{"compound": "(101) Zr3RuFe2 surface", "space_group": "P4/mmm, no. 123", "system": "6.0 Å slab", "method": "HSE06", "computed Eg [eV]": 0.00}
{"compound": "(010) Sn2Si5C surface", "space_group": "Cm, no. 8", "system": "9.6 Å slab", "method": "PBEsol", "computed Eg [eV]": 0.00}
{"compound": "Ca2Tl2S2BrCl", "space_group": "Pm, no. 6", "method": "r2SCANh", "computed Eg [eV]": 3.28}
{"compound": "(10-11) Ti2Ta surface", "space_group": "P6/mmm, no. 191", "system": "9.1 Å slab", "method": "HSE06", "computed Eg [eV]": 0.00}
{"compound": "(010) La4Bi2AsN2 surface", "space_group": "C2/m, no. 12", "system": "4.2 Å slab", "method": "r2SCAN+SOC", "computed Eg [eV]": 0.00}
{"compound": "CaOCl", "space_group": "C2/m", "method": "HSE06+D3", "computed Eg [eV]": 5.16}
{"compound": "Y4Ni3PdSi2", "space_group": "Cm", "method": "LDA", "computed Eg [eV]": 0.00}
{"compound": "AgCu2AsSe4", "space_group": "Fmm2, no. 42", "method": "HSE06", "remark": "doubtful", "computed Eg [eV]": 0.60}